Computed values

CCSD(T)//ωB97X-D3(BJ) gives the gas-phase formation of TaH3Cl2 and AlH2Cl from TaH2Cl3 and AlH3 via ligand exchange (remark: not checked against measurements) an enthalpy change of the reaction at 298 K of -17.4 kJ/mol.
r2SCAN ΔSCF predicts that fluorine at the nitrogen position adjacent to scandium at the gallium position in wurtzite GaN (space group No. 186) (charge +2, atom: Sc with 3 N at 2.02 to 2.05 Å and 1 F at 2.09 Å, part of the defect) (remark: such values missed their lab check, which had only other elements) has a Sc 2p XPS chemical shift vs. Sc on the Ga site (q = 0) of 1.46 eV, a Sc 2p BE shift due to initial-state effects, relative to the Sc-on-Ga defect at q = 0 of 1.56 eV and a final-state contribution to the Sc 2p core-level shift relative to Sc on the Ga site in charge state 0 of -0.10 eV.
r2SCAN-D4/SMD//B3LYP-D4 predicts that the aqueous-phase oxidation of Si(OH)3-Ge(SiH3)3 (a model cluster for SiGe) with H2O2 at the Si-Ge bond (extra explicit H2O: 3, etchant: 1 mol/L, reaction type: multistep oxidation) (remark: this method missed its lab check; ωB97M-V's barriers for Ge and SiGe are far above those from measured etch rates) has a Gibbs free energy of activation ΔG‡ at 25 °C for the greatest climb from the reactants or any previously reached minimum of 53.7 kJ/mol and a log10 k (Eyring, per bond, k in s⁻¹, 25 °C, 1 M etchant) of 3.4.
DFT (r2SCAN) predicts that InGaZnO4 (space group R3m) doped with 1.4×10²¹ cm⁻³ I on 2.78% of the O sites (Ga and Zn in separate layers, periodic neutral dopants, site beside 1 Ga and 3 Zn, undoped r2SCAN lattice, no SOC) (remark: the same calculation in HSE06 missed its lab check) has an optical effective mass for E ∥ c (pure host, rigid bands, equal electron count) of 0.519 m_e and a rigid-band optical mass m*_opt perpendicular to c of the undoped crystal at matched electron density of 0.444 m_e.
LAK on r2SCAN geometries gives an O atom (bonded to 2 In and 2 Zn; 2.71 Å from the defect) at interstitial H (charge +1; as a hydroxyl; nearest metals In at 2.4 Å, In at 2.6 Å, Zn at 2.8 Å, In at 2.8 Å and In at 2.8 Å) in amorphous In-Zn-O with In:Zn = 5:1 (remark: such values missed their lab check; a learned potential made the glass; the sign means little, as η is near 1) a ¹⁷O C_Q of 3.33 MHz.
r2SCAN+rVV10 gives the ligand transfer F* + SiBr(CH3)3 → Br* + SiF(CH3)3, which hands Br to a top Li atom (originally bonded to 5 F) on LiF(100) (1.18 nm^2 surface supercell) a zero-point correction to the activation barrier from the adsorbed state of -0.01 eV, a ZPVE correction to the saddle-point energy relative to isolated reactants of -0.02 eV and a zero-point correction to the adsorption energy before reaction of 0 eV.
DFT (LDA) predicts that Ruddlesden-Popper Sr5Ti4O13 with 1 Sr replaced by Pb per 2 formula units (zero-stress equilibrium, P1 structure, high-symmetry RP parent axes a ≤ b) (remark: the same calculation in r2SCAN+rVV10 missed its lab check; the cell is polar, so this may be a frozen ferroelectric's response) has a wavenumber of the soft transverse optical phonon polarised along a of 67 cm^-1, a soft-mode frequency along the b axis of 85 cm^-1, a polar soft-mode frequency ω_SM along c of 174 cm^-1, a soft-mode fraction of the ionic dielectric constant along a of 0.13, a soft-mode fraction of the ionic dielectric constant along b of 0.15 and a c-axis soft-mode contribution normalized to the c-axis ionic dielectric constant of 0.11.
HSE06 on r2SCAN geometries predicts that an O atom (bonded to 4 Zn; 3.25 Å from the defect) at an O vacancy holding one H (charge -1; as H on metal; the missing O was bonded to 4 Zn; nearest metals Zn at 1.6 Å, Zn at 1.8 Å, Zn at 2.1 Å, Zn at 2.3 Å and Zn at 3.1 Å) in amorphous Ga-Zn-O with Ga:Zn = 1:5 (remark: such values missed their lab check; a learned potential made the glass; it may ionize in a larger cell; metals trap two of the electrons, and in HSE06 such forms are almost never as stable as charge +1) has a ¹⁷O C_Q of 2.36 MHz.
PBEsol on HSE06 geometries predicts that sulfur at the oxygen position in β-Ga2O3 (charge +3, spin 1/2, on the O site with 3 Ga at a mean 1.91 Å, about C1 symmetry, nucleus: S with 1 O at 1.58 Å and 2 Ga at 2.36 to 2.51 Å, part of the defect and with the most spin) (remark: this charge is never the stable one; the isotropic part lacks core polarization) has an isotropic component of the sulfur-33 hyperfine interaction of 21.2 MHz and a ³³S axial hyperfine coupling constant b (where A∥ = a + 2b) of 56.9 MHz.
HSE06-D3(BJ) on r2SCAN+rVV10 geometries predicts that one F atom on free-standing graphene with a divacancy rebuilt as three pentagons and three heptagons (remark: r2SCAN+rVV10 missed the one such barrier measured; bonds of the sheet break open; partly strain, at r2SCAN+rVV10's lattice constant) has an E_TS for permeation (relative to the free atom) of 1.38 eV, an energy of the penetration transition state referenced to ½ F2 of 2.14 eV and an energy relative to an adatom on the pristine sheet, at the transition state for passing through of 2.62 eV.
r2SCAN+rVV10 on rev-vdW-DF2 geometries gives an ordered monolayer of the phosphonic acid C12H27O3P (R-PO(OH)2 → RPO3H* + ½ H2, R = dodecyl) on clean Nb(110) (remark: not checked against measurements; a small difference, which magnifies errors) a reaction energy per additional molecule as coverage goes from 3.72 to 4.34 nm⁻² (negative if favourable) of -4.0 eV and a reaction energy per additional molecule as coverage goes from 4.34 to 5.21 nm⁻² (negative if favourable) of -3.9 eV.
HSE06+D3(BJ) gives an S vacancy near the a-HfO2/monolayer-MoS2 interface (monolayer MoS2 side of interface 1, 1.5 Å in, site with 3 Mo neighbours) (remark: one site in one model; a nearby site is lower; a lower state of another sort isn't counted; a broken-symmetry spin state; this method missed its lab check) an E_t − E_v (-1/-2), a-HfO2 of 2.81 eV and a trap level (-1/-2) below E_C of a-HfO2 of 2.75 eV.
DFT (r2SCAN) gives an O atom (bonded to 3 In and 1 Zn; 2.55 Å from the defect) at an O vacancy holding one H (charge +1; as H on metal; the missing O was bonded to 2 In and 1 Ga; nearest metals In at 1.9 Å, In at 2.1 Å, Ga at 2.7 Å, Ga at 3.1 Å and Ga at 3.4 Å) in amorphous In-Ga-Zn oxide (In:Ga:Zn = 3:2:1) (remark: such values missed their lab check; a learned potential made the glass; the sign means little, as η is near 1) a ¹⁷O C_Q of -2.19 MHz and a quadrupole asymmetry parameter η of 0.94.
r2SCAN on HSE06 geometries gives Fe on Al's site in wurtzite AlN (space group P63mc) (charge 0, spin 5/2, about C3v symmetry, nucleus: Fe with 4 N at 1.95 to 1.97 Å, part of the defect and with the most spin) a Voronoi spin population of the atom of 3.985 electrons.
r2SCAN+rVV10 predicts that the reaction O-ZnMe* + H2O → O-Zn(OH)* + CH4 (co-reactant's ligand exchange; following O-H* + ZnMe2 → O-ZnMe* + CH4; the grafted Zn is bonded to two O of the surface) on InGaZnO4 (amorphous, OH coverage 6.9 nm⁻²) (slab area 1.16 nm² per cell) (remark: one patch of a glass that a learned potential made; charges from the smooth valence density) has a Bader charge on the reacting Zn atom in the transition state of 1.21 e, a Bader charge on the reacting C atom in the transition state of -0.45 e, a Bader charge on the reacting O atom in the transition state of -1.29 e and a Bader charge on the reacting H atom in the transition state of 0.40 e.
r2SCAN-D4/SMD//B3LYP-D4 gives the aqueous cleavage of the Si-O bond of Si(OH)2-O in the ring Si(OH)2O(SiH2O)3 (a cluster model of SiO2) by H3PO4 with H3O⁺ (extra explicit H2O: 3, etchant: 1 mol/L, preassociated, mechanism: associative) (remark: this method missed its lab check; the change with temperature is unreliable) a lg(k/s⁻¹) per bond from Eyring theory at 80 °C and c(preassociated etchant) = 1 mol/L of 1.0 and a lg(k/s⁻¹) per bond from Eyring theory at 160 °C and c(preassociated etchant) = 1 mol/L of 1.0.
HSE06 ΔSCF on r2SCAN+rVV10 geometries gives a C atom (in C5H16NSi, which has no bond to the surface; bonded to 3 H and N; one of 2 alike) of reacted SiMe3(NMe2) (turned into C5H16NSi (with H from the slab, with no bond to the surface)) on low quartz SiO2(10-10) with 7.6 vicinal hydroxyls per nm² (surface coverage 0.76 nm⁻²) (remark: its lab check passed, but had no case like this; other products may be lower) a C 1s BE (vs. E_vac of the adsorbate-free surface, one-point calibration to experiment) of 292.21 eV.
DFT (r2SCAN) gives O vacancy with added S near the amorphous HfO2/amorphous In3GaZn2O8 interface (distance from interface 1 into the amorphous HfO2: 0.1 Å) (remark: one site in one model; a lower state of another sort isn't counted; a lower structure may be missing; includes a wider rearrangement of the stack; not checked against measurements) an E_bind of S (isolated-atom reference, positive = stable against loss of the atom), E_F at the amorphous In3GaZn2O8 VBM of 3.83 eV.
rev-vdW-DF2 predicts that Sc-doped Cu(111) (one substitutional dopant, site 2.1 Å below the surface) has a h_Sc above the clean-surface top atomic plane of -1.89 Å, an off-site displacement of Sc of 0.17 Å, a shortest Sc–Cu distance of 2.60 Å, a Sc Bader charge of 1.39 e and a largest shift in a host atom's position of 0.24 Å.
LAK on r2SCAN geometries gives an O atom (of a hydroxyl; neighbours Ga at 1.90 Å (which has 5 O), In at 2.19 Å (5 O); H at 0.981 Å; 0.98 Å from the defect) at interstitial H (charge -1; as a hydroxyl; nearest metals Ga at 2.3 Å, Ga at 2.4 Å, In at 2.6 Å, In at 2.8 Å and Ga at 3.0 Å) in amorphous In-Ga-O with In:Ga = 2:1 (remark: such values missed their lab check; a learned potential made the glass; it may ionize in a larger cell; metals trap two of the electrons, and in HSE06 such forms are almost never as stable as charge +1; includes a lasting rearrangement of the glass) a ¹⁷O C_Q of -5.75 MHz and a quadrupole asymmetry parameter η of 0.67.
hybrid DFT (HSE06) gives Ta on Mg's site in MgAl2O4 spinel (space group Fd-3m) a zero-phonon line energy E_ZPL for capture of a hole by the defect with charge +2 of 3.79 eV, a Franck–Condon shift for hole capture at charge +2 of 1.36 eV, a mean phonon energy E_ph for capture of a hole by the +2 charge state of 94 meV, a lower bound to the Huang-Rhys S factor for hole capture at a centre in charge state +2 of 14.5, a classical activation energy for non-radiative capture of a hole by the defect with charge +2 of 1.09 eV and an E_em (radiative h⁺ capture, initial charge +2) of 2.43 eV.
HSE06 on r2SCAN geometries gives a Zn atom (bonded to 5 O at 1.91 to 2.22 Å) in amorphous oxide with a metal composition of In:Ga:Zn = 1:4:1 (defect-free, melt-quenched sample 5) (remark: such values missed their lab check; a learned potential made the glass) an electric quadrupole interaction constant C_Q(⁶⁷Zn) of -15.4 MHz.
r2SCAN+rVV10 gives cubic rocksalt (B1) ZnO with 16.7% manganese substitution on the cation sublattice (unstressed, disorder represented by a single Zn40Mn8O48 quasirandom cell) (remark: not checked against measurements) an a-axis length of 4.283 Å.
RPBE//r2SCAN+rVV10 predicts that the etch step Cl2(g) → Cl (on the site's neighbour Si) + Cl (on the site's own Si), with the surface's Si-Si parted (the first reaction of Cl2 near the Si-Si back bond of (*O)(*Si)(*SiCl)SiCl; O inserted in one of its back bonds) on Si(100)-(2×1), with one Cl on each dimer atom (1.18 nm² cell) (remark: not checked against measurements) has an adsorption energy E_ads before reaction (negative = exothermic) of 0.12 eV and an E(product) − E(separated reactants) of -0.78 eV.